[r2SCAN+rVV10] bare Cu(110), tricarbonyl(trimethylenemethane)ruthenium adsorbed on a full inhibitor layer of (dimethylamino)trimethylsilane (bound by SiMe3(NMe2) → SiC5H14N* + ½ H2; 1.9 per nm²), less one molecule per cell,, 1.08 nm² cell: shortest distance from the molecule's C to the surface's Cu = 1.96 Å, z-position of the precursor Ru relative to the top heavy atom of the undisturbed layer = -2.6 Å, net Bader charge on the adsorbed molecule = -1.01 e